Simulation summary

amorphous Si3N4 surface with 4.3 F/nm² and 4.3 NH/nm², etch step (*N)2(*NH)SiF + HCl(g) → (*N)(*NH)SiClF + *NH (HCl breaking the Si-N back bond (to *N)), Si site, starting coordination 1 F (1.59 Å) + 3 N (1.69, 1.80, 1.84 Å), rupture of the 1.80 Å bond, lateral cell area 1.16 nm²
functional: r2SCAN+rVV10
remark: one patch of a glass that a learned potential made; one site of one small amorphous model; the surface is metastable, as it has a lower form
Si-Cl distance at the transition state (a bond that the reaction forms): 2.61 Å
N-H distance at the transition state (a bond that the reaction forms): 1.08 Å
scissile Cl–H bond length in the transition structure: 1.93 Å
scissile Si–N bond length in the transition structure: 2.06 Å